{"compound": "a-InGaZnO4 (low density, 5.24 g/cc)", "system": "Ga atom (bonded to 4 O; 3.35 Å from the defect) at an O vacancy holding two H (charge 0; as two H on metals; the missing O was bonded to 2 In and 2 Zn; nearest metals Zn at 2.1 Å, In at 2.2 Å, Zn at 2.6 Å, In at 3.2 Å and Ga at 3.4 Å)", "method": "DFT (r2SCAN)", "remark": "such values missed their lab check; a learned potential made the glass; includes a lasting rearrangement of the glass", "⁷¹Ga quadrupolar coupling constant C_Q [MHz]": -14.9, "EFG asymmetry parameter η": 0.37}